WC gives a C_{N} center (site 2 of 4) in AlGa5N4As2 [P3m1] (substituted fraction x = 1/12) (remark: doubtful: it includes the strain energy of another functional's geometry) a substitution energy E_sub of 0.98 eV.